Calculated properties

| Formula | Symmetry | Case | Method | Remark | Result |
|---|---|---|---|---|---|
| baddeleyite (zirconia) | - | substitutional silicon on the zirconium site neighboring substitutional nitrogen on the oxygen site (Si_Zr–N_O), charge +3, at a 3-fold site of O, C1 symmetry, atom: the defect's N, with 2 O, 1 Si and 1 Zr as neighbours | r2SCAN | - | on-site force constant along the stiffest axis (all other atoms fixed) 36.2 eV/Å²; self-force constant along the middle principal axis with the rest of the lattice frozen 20.3 eV/Å²; on-site force constant along the softest direction (all other atoms fixed) 17.4 eV/Å² |
| low-density amorphous InGaZnO4 (5.53 g/cm³) | - | Ga atom (neighbours O at 1.85, 1.89, 1.92 and 2.04 Å; H at 1.68 Å; nearest metal In at 2.98 Å; 1.68 Å from the defect) at an O vacancy holding one H (charge +1; as H on metal; the missing O was bonded to 3 In and 1 Ga; nearest metals Ga at 1.9 Å, In at 2.3 Å, In at 2.4 Å, In at 2.5 Å and In at 3.0 Å) | r²SCAN ΔSCF | not checked against measurements; a learned potential made the glass; without the cell's charged background, about 0.2 eV higher per unit of positive charge | ΔBE(Ga 2p) relative to the Ga mean in the defect-free film -0.21 eV |
| amorphous Al2O3 with 7.2 F per nm² | - | reacted GaMe3 (split into C2H6Ga (on F) and CH3 (on Al)), coverage 0.90 per nm² | r²SCAN on r²SCAN+rVV10 geometries | one small patch, and a learned potential made the glass; the surface is metastable, as it has a lower form; other products may be lower | change in the vacuum energy level from the adsorbate-free to the adsorbate-covered surface -1.34 eV |
| HfO2 | P21/c | baddeleyite structure, axes a < b < c, β = 100°, in shear on (011) along [-100], other stresses relaxed | r2SCAN | - | separation of the hafnium–oxygen neighbours most extended by the load when sheared to 15.8% strain 2.228 Å; separation of the hafnium–oxygen neighbours most extended by the load when sheared to 17.5% strain 2.340 Å |